{"compound": "Ti₄C₃N", "space_group": "Pm3̄m, cubic", "method": "PET-MAD-S 1.6 (machine-learned potential)", "lowest optical phonon at the zone centre (negative if imaginary) [cm⁻¹]": 253.9}
{"compound": "InScO₃", "space_group": "P6₃/mmc, hexagonal", "system": "lattice fixed to that of InAlO₃", "method": "r2SCANh", "theoretical smallest direct gap [eV]": 4.735}
{"compound": "ZrN", "space_group": "P63/mmc", "method": "optB88-vdW", "density of states within about 0.2 eV of the Fermi level [states/eV per atom]": 0.283}
{"compound": "MnCrP₈", "space_group": "C2, monoclinic", "method": "TPSS", "density of states within about 0.2 eV of the Fermi level [states/eV per atom]": 0.251, "spin polarisation near the Fermi level [%]": 55.65, "largest spin moment on one atom [μB]": 1.072}
{"compound": "Sr₂PbO₄", "space_group": "I4/mmm, tetragonal", "system": "at 4 GPa", "method": "PBE", "elastic constant C33 [GPa]": 223.5, "elastic constant C44 [GPa]": 48.48, "Poisson's ratio (Hill average)": 0.295, "longitudinal speed of sound in a polycrystal [km/s]": 5.284, "transverse speed of sound in a polycrystal [km/s]": 2.849, "elastic Debye temperature [K]": 374.4}
{"compound": "TaSiCSn", "space_group": "Pmm2, orthorhombic", "system": "at 10 GPa", "method": "PBE", "density of states within about 0.2 eV of the Fermi level [states/eV per atom]": 0.512, "mean Fermi velocity [10⁵ m/s]": 4.100}
{"compound": "HfPtS4", "space_group": "C2/m", "method": "r2SCAN+rVV10", "mean distance from the Hf site to its 6 nearest neighbours [Å]": 2.536}
{"compound": "HfOs", "space_group": "Pm-3m", "system": "-2% biaxial strain in the (111) plane", "method": "MACE-MPA-0 (machine-learned potential)", "lowest optical phonon at the zone centre (negative if imaginary) [cm⁻¹]": 136.9}
{"compound": "Al₂NP", "space_group": "P3m1, trigonal", "method": "HSEsol", "theoretical smallest direct gap [eV]": 0.237}
{"compound": "Hf3TiO8", "space_group": "C222", "system": "+2% biaxial strain in the (001) plane, other dimensions held", "method": "PBE", "remark": "doubtful", "hole mass (harmonic mean over directions) [m_e]": 2.615}
{"compound": "GeSi7C8", "space_group": "P3m1", "method": "PBEsol", "bulk modulus [GPa]": 218}
{"compound": "2H-AlP", "system": "at 0.5 GPa", "method": "revPBE", "theoretical smallest direct gap [eV]": 2.506, "experiment": "AlP (zincblende, F-43m) at ambient pressure: smallest direct gap = 3.63 eV (4 K, optical)"}
{"compound": "Sn₂GeSeTe₂", "space_group": "P3̄m1, trigonal", "method": "LDA", "formation energy [eV/atom]": -0.30}
{"compound": "InGa3N4", "space_group": "P-4m2", "system": "+2.4% biaxial strain in the (001) plane, other dimensions held", "method": "GFN1-xTB (tight binding)", "lowest optical phonon at the zone centre (negative if imaginary) [cm⁻¹]": 79.93}
{"compound": "SnSSe", "system": "two-dimensional (2D) nanosheet", "method": "PBEsol", "remark": "doubtful", "ionization energy [eV]": 5.57}
{"compound": "CsScCl4", "space_group": "P42/nmc", "system": "-1% biaxial strain in the (001) plane", "method": "PBEsol", "hole mass (harmonic mean over directions) [m_e]": 1.960}